Simulation summary

[r2SCAN+rVV10] Al(NMe2)3 adsorbed on amorphous Al2O3 with 7.2 OH per nm², 0.90 intact molecules per nm² (remark: one small patch, and a learned potential made the glass; the surface is metastable, as it has a lower form; at best metastable, as a reacted form is lower in r2SCAN+rVV10; a bond of the surface opens): shortest bond from adsorbate N to surface Al = 2.01 Å, shortest bond from adsorbate Al to surface O = 1.87 Å, shortest hydrogen bond (O-H···N, from the surface's H to the acceptor) = 2.37 Å, largest change in Al-N bond length on adsorption = 0.234 Å, largest change in C-N bond length on adsorption = 0.042 Å, largest change in C-H bond length on adsorption = -0.010 Å
[RPBE] NH2 adsorbed on the clean NiAl(110) surface, 1.08 intact molecules per nm²: shortest bond from adsorbate N to surface Al = 1.93 Å